First-principles data

C8H6CrSe4 in P-1 / rVV10 / V/N: 16 A^3/atom
LuVNO in P4/mmm, +3% equibiaxial strain in (001) / PET-OMat-S (machine-learned potential) / V/N: 13 A^3/atom
ordered Ga0.6Al0.4P0.2Sb0.8 in R3m, -3.6% [11-20] uniaxial strain / HSE06 / average DOS within approximately ±0.2 eV of the Fermi level: 0.013 states/eV per atom
ordered PbS0.25Se0.25Te0.5 in P4/mmm / SevenNet-l3i5 (machine-learned potential) / compression modulus: 40 GPa
CsLaS2 in R-3m, +1.6% equibiaxial strain in (11-20) / r²SCAN / theoretical energy gap: 2.8 eV
Cu2ZnSiS3Te in Cc / B1WC (remark: doubtful: it includes the strain energy of another functional's geometry) / relative energy vs. the Cm ordering with 50% heteroatomic pairs: 23.47 meV per atom
Mo2RhNi in Pmmn / OFR2 / average DOS within approximately ±0.2 eV of the Fermi level: 0.667 states/eV per atom
C5H10N2O6 in P21, P = 6 GPa / rVV10 (remark: doubtful: the cell isn't fully relaxed) / theoretical lowest direct bandgap: 4.545 eV
CuIn2PtO6 in R3, at the lattice parameters of CuBi2PtO6 / r²SCAN / average DOS within approximately ±0.2 eV of the Fermi level: 0.442 states/eV per atom / spin polarization near the Fermi level: -99.93 % / largest single-site spin moment (m_max): 0.543 μ_B
Ca2ZnS3 in P-3m1 / MN15-L / electron effective mass: 0.46 m_0
C5H8F4N2O in C2/c, +0.75% equibiaxial strain in (001) / DD-r2SCANH / theoretical lowest direct bandgap: 9.440 eV
ordered Mg0.5Zn0.5S0.875Se0.125 in P3m1 / r²SCAN / V/N: 21 A^3/atom